Calculations on the reaction Si2H6(g) + Cl* → SiH3* + SiH3Cl(g) (exchange with a surface group; the two bonds swap partners) at a surface Si atom that is rebonded to a step on Cl-covered Si(001)-2×1 with rebonded SB steps (4.73 nm² cell) with r2SCAN+rVV10 (remark: not checked against measurements) yield an activation energy with respect to the adsorbed reactant of 2.30 eV and a ΔETS with reactants at infinite separation as reference of 1.99 eV. With ωB97M-V//r2SCAN+rVV10 with a CCSD(T) cluster correction, we obtain for the etch step (*O)3Si(OH) + HF(g) + NH3(g) → (*O)3SiF + H2O(g) + NH3(g) (HF replacing OH, with NH3 as the proton's relay) on amorphous SiO₂ surface bearing 4.1 OH per square nanometre (Si site, starting Si-O bonds (Å): 1.59, 1.61, 1.64, 1.65, cell 1.45 nm²) (remark: r2SCAN+rVV10 missed its lab check on barriers; one patch of a glass that a learned potential made; one site of one small amorphous model; the saddle covers only part of the step; the surface is metastable, as it has a lower form) a reaction barrier with respect to the adsorbed reactant of 1.05 eV, a saddle-point energy relative to the separated reactants of -0.48 eV, a reverse barrier from the adsorbed products of 0.99 eV and a maximum energy climb along the path through desorption, from any state to a later one of 1.18 eV.